{"formula": "single Rh adatom on Si0.5Ge0.5(100)-(2×1), with one H on each dimer atom", "case": "including any reaction with the surface", "xc": "DFT (PBEsol)", "remark": "the same calculation in r2SCAN+rVV10 missed its lab check; an atom lies within the surface; it reacts with the surface, and a lower structure may well be missing", "binding energy against the free atom (positive if bound) [eV]": 5.95}
{"formula": "In on Hf's site near the interface of amorphous HfO2 on amorphous InGaZn4O7", "case": "1.1 Å into the amorphous HfO2 from interface 1, at a site bonded to 7 O", "xc": "HISS", "remark": "one site in one model; shallow levels aren't counted", "stable charge with the Fermi level at the VBM of amorphous InGaZn4O7 [e]": 0.00, "stable charge with the Fermi level at the CBM of amorphous InGaZn4O7 [e]": -1}
{"formula": "HfO₂ in the tetragonal P42/nmc phase with 12.5% aluminum and 12.5% tantalum substitution on the cation sublattice", "case": "stress-free, one quasi-random Hf24Al4Ta4O64 cell", "xc": "DFT (r2SCAN)", "remark": "not checked against measurements; the tetragonal cell is distorted, and is tetragonal only on average", "mean optical permittivity": 4.59}
{"formula": "amorphous SiO2 with 4.1 OH per nm²", "case": "reaction O-H* + ZrCp(NMe2)3 → O-Zr(C5H5)(NMe2)2* + HNMe2 (with further changes of bonds; ZrCp(NMe2)3 = (cyclopentadienyl)tris(dimethylamido)zirconium), 1.45 nm² cell, gas at 10 Pa", "xc": "transition-state theory on optB88-vdW//r2SCAN+rVV10", "remark": "r2SCAN+rVV10 missed its lab check on sticking probabilities; an upper limit; no saddle was found; one patch of a glass that a learned potential made; the slab has a lower form", "log10 of the reaction probability per collision (250 °C)": 0.0}
{"formula": "isolated slab with 6 metal-atom layers built from bulk P42/nmc HfO₂ in the (101) orientation", "case": "indexed on a 3.6 × 3.6 × 5.2 Å cell, bare", "xc": "r2SCAN+rVV10", "remark": "not checked against measurements", "mean bond length of O bound to 3 cations (at the surface) [Å]": 2.22, "mean Bader charge of O bound to 3 cations (at the surface) [e]": -1.34, "mean bond length of O bound to 4 cations (at the surface) [Å]": 2.19, "mean Bader charge of O bound to 4 cations (at the surface) [e]": -1.33}
{"formula": "bare (0001) face of ruthenium", "case": "reaction Ru(EtCp)2 → C14H17Ru* + H* (by C-H scission; Ru(EtCp)2 = bis(ethylcyclopentadienyl)ruthenium) at a full inhibitor layer of benzaldehyde (bound by benzaldehyde → C7H5O* + ½ H2; 2.5 per nm²), 1.57 nm² cell, gas at 10 Pa", "xc": "transition-state theory on rev-vdW-DF2//r2SCAN+rVV10", "remark": "not checked against measurements; the inhibitors move aside, over an unknown barrier; with estimated vibrations", "Arrhenius activation energy of the reaction from the adsorbed state (250 °C) [eV]": 1.82, "log10 of the rate constant of the reaction from the adsorbed state in s⁻¹ (250 °C)": -4.7, "log10 of the reverse rate constant in s⁻¹ (250 °C)": 11.3, "log10 of the reaction probability per collision (250 °C)": -15.4}
{"formula": "gas-phase EI fragmentation TiClBr₃ + e⁻ → [TiClBr₂]⁺ + Br + 2e⁻", "xc": "CCSD(T)//ωB97X-D3(BJ)", "remark": "not checked against measurements; some of this molecule's thresholds have a large triples correction", "thermochemical threshold energy at 0 K [eV]": 11.94}
{"formula": "amorphous multicomponent oxide with In, Ga and Zn cations in a mole ratio of 3:1:2", "case": "O atom (bonded to 3 In and 1 Zn; 2.58 Å from the defect) at interstitial H (charge +1; as a hydroxyl; nearest metals In at 2.6 Å, In at 2.6 Å, In at 2.7 Å, In at 3.1 Å and In at 3.3 Å)", "xc": "DFT (r2SCAN)", "remark": "such values missed their lab check; a learned potential made the glass; the sign means little, as η is near 1", "quadrupole coupling C_Q of ¹⁷O [MHz]": -1.27, "field-gradient asymmetry η": 0.94}
{"formula": "ZB InAs", "case": "B atom occupying an In lattice site (B_In)", "xc": "r2SCAN+rVV10 with HSE06 band edges", "remark": "this method missed its lab check", "only stable charge [e]": 0.00}
{"formula": "bare (110) face of molybdenum", "case": "reaction MoO2Cl2 → MoO2Cl* + Cl* at a full inhibitor layer of butylamine (bound by BuNH2 → C4H10N* + ½ H2; 5.9 per nm²), 1.54 nm² cell", "xc": "r2SCAN+rVV10", "remark": "not checked against measurements; the inhibitors move aside, over an unknown barrier", "reaction energy (from the separated reactants to the adsorbed products) [eV]": -3.00}
{"formula": "RuAl", "sg": "No. 221", "case": "substrate-free layer, 1.04 nm thick, parallel to the (100) plane, 7 atomic layers, both faces Al-terminated, with 5.6 O atoms/nm² adsorbed in an ordered layer on the top face", "xc": "RPBE on rescaled r2SCAN geometries", "remark": "this method missed its lab check on elements' work functions", "work function (mean of the top and bottom faces) [eV]": 3.79}
{"formula": "amorphous InGaZnO₄ bearing 6.9 OH groups per square nanometer", "case": "C atom (bonded to H and 2 C; one of 3 alike) of intact adsorbed pyridine, coverage 0.86 per nm²", "xc": "r2SCAN+rVV10", "remark": "one small patch, and a learned potential made the glass; the surface is metastable, as it has a lower form; a bond of the surface opens", "bond length C-H [Å]": 1.08, "shortest bond length C-C [Å]": 1.38, "longest bond length C-C [Å]": 1.39, "height above the adsorbate-free surface's top heavy atom [Å]": 1.9}
{"formula": "gas-phase reaction BH2N(C(CH3)(NCH(CH3)2))(CH(CH3)2) → BH2N(C(CH3)(NCHCH3))(CH(CH3)2) + CH3", "xc": "a collision-limit estimate on ωB97M(2)//PBE0-D3(BJ) with Lindemann falloff", "remark": "not checked against measurements", "log10 of an upper bound on the rate constant in s⁻¹ (300 °C, in 100 Pa of N2)": -11.3}
{"formula": "the gas-phase dissociation MoOCl4⁻ → MoCl4⁻ + O", "xc": "ωB97M-V//ωB97X-D3(BJ)", "remark": "not checked against measurements; unsure, as CCSD(T) disagrees", "dissociation energy at 0 K [eV]": 6.06}
{"formula": "the gas-phase ligand exchange MoF6 + AlCl3 → MoClF5 + AlCl2F", "xc": "PBE0-D3(BJ)//ωB97X-D3(BJ)", "remark": "not checked against measurements", "reaction enthalpy at 298 K [kJ/mol]": 4.6}
{"formula": "bare (100)-oriented silicon surface with asymmetric dimers in a primitive (2×2) pattern", "case": "Si atom (bonded to 3 C and Cl) of intact adsorbed SiMe3Cl, coverage 0.85 per nm²", "xc": "r2SCAN on r2SCAN+rVV10 geometries", "remark": "at best metastable, as a reacted form is lower; less sure, as electrons probably drifted into a level that the hole pulls down", "Bader charge of Si (with the core hole, counting its charge) [e]": 1.78, "adsorbate's gain of Bader electrons with the core hole (which overstates the charge transfer)": 0.23}
{"formula": "β-Si₃N₄", "sg": "No. 176", "case": "vanadium atom occupying a Si lattice site, net spin 0 μB at charge +1 and 1 μB at charge 0", "xc": "DFT (r2SCAN)", "remark": "such values missed their lab check", "emission width at 0 K (electron capture at charge +1) [eV]": 0.60}
{"formula": "the aqueous oxidation of the Si-Si bond of SiH3-SiH3 (a cluster model of silicon) by peracetic acid with HF", "case": "3 further explicit waters, etchant at 1 mol/L, its parts already together, one-step oxidation", "xc": "ωB97M-V/C-PCM//B3LYP-D4", "remark": "this method missed its lab check", "Gibbs energy of the reactant complex relative to the separated reactants (25 °C) [kJ/mol]": 37.7, "Gibbs energy of the transition state relative to the separated reactants (2 Si-O bonds form, Si-Si breaks, O-O breaks and 4 H transfers, 25 °C) [kJ/mol]": 127.8, "Gibbs energy of the product complex relative to the separated reactants (25 °C) [kJ/mol]": -481.1}
{"formula": "amorphous phosphosilicate with a 1:8 phosphorus-to-silicon atom ratio (represented by Si₃₂P₄O₇₄)", "case": "one CO2 molecule, at one cell's bottleneck, in a ring of 12 Si and 12 O atoms, centred 2.03 Å from the nearest atom of the undisturbed glass, closest contact C to O 2.42 Å, at the transition state", "xc": "r2SCAN+rVV10", "remark": "the glass is a bond-switching model", "harmonic wavenumber of the guest with the glass held still (7th highest mode) [cm-1]": 160, "harmonic wavenumber of the guest with the glass held still (8th highest mode) [cm-1]": 80}
{"formula": "the reaction Al(CH3)2ClF* + TaF4* → Ta(CH3)F4* + Al(CH3)ClF* on Al-terminated Al3Ta(110)", "xc": "RPBE//rev-vdW-DF2", "remark": "the saddle is only one stage's, and another may be higher; the barrier may be too low, as DFT didn't follow the whole path; DFT didn't follow the whole path", "activation barrier from the separately adsorbed reactants [eV]": 1.48}
{"formula": "wurtzite BeO", "sg": "P63mc", "case": "vacancy of O, charge +2, atom: O with 4 Be at 1.55 to 1.69 Å, 2.7 Å from the defect", "xc": "DFT (r2SCAN)", "Bader charge of O (ground state) [e]": -1.72, "change in the Bader charge of O (from the perfect crystal) [e]": 0.00}
{"formula": "BaAuSn₃", "sg": "No. 107", "case": "r2SCAN structure", "xc": "r2SCAN + Boltzmann transport with a constant mean free path", "remark": "this method missed its lab check; so anisotropic that a polycrystal's value can lie far from the mean", "ordinary weak-field Hall coefficient at 295 K (negative if electron-like) (field along a) [×10⁻¹⁰ m³/C]": 13.6, "ordinary weak-field Hall coefficient at 295 K (negative if electron-like) (field along c) [×10⁻¹⁰ m³/C]": 7.58, "ordinary weak-field Hall coefficient at 295 K (negative if electron-like) (averaged over directions) [×10⁻¹⁰ m³/C]": 11.6}
{"formula": "the aqueous cleavage of the P-O bond of PO(OH)2-OPO(OH)2 (a cluster model of phosphosilicate glass) by HF with H3O⁺", "case": "3 further explicit waters, etchant at 1 mol/L, its parts already together, associative path", "xc": "PBE0-D3(BJ)/SMD//B3LYP-D4", "remark": "this method missed its lab check", "Gibbs energy of the reactant complex relative to the separated reactants (25 °C) [kJ/mol]": -21.9, "Gibbs energy of the first transition state relative to the separated reactants (P-F forms and 3 H transfers, 25 °C) [kJ/mol]": 59.0, "Gibbs energy of the first intermediate relative to the separated reactants (adduct, 25 °C) [kJ/mol]": 48.3, "Gibbs energy of the second intermediate relative to the separated reactants (adduct, 25 °C) [kJ/mol]": 23.0, "Gibbs energy of the third transition state relative to the separated reactants (P-O breaks and H transfer, 25 °C) [kJ/mol]": 28.2, "Gibbs energy of the product complex relative to the separated reactants (25 °C) [kJ/mol]": -43.4}
{"formula": "cleavage of hydrogen from surface-bound SiHCl, with SiCl and H both staying adsorbed, on Mo₃Si(110) terminated by silicon", "xc": "harmonic transition-state theory on RPBE//rev-vdW-DF2", "log10 of the forward rate constant in s⁻¹ (200 °C)": 10.3, "log10 of the forward rate constant in s⁻¹ (300 °C)": 10.8, "log10 of the forward rate constant in s⁻¹ (400 °C)": 11.2}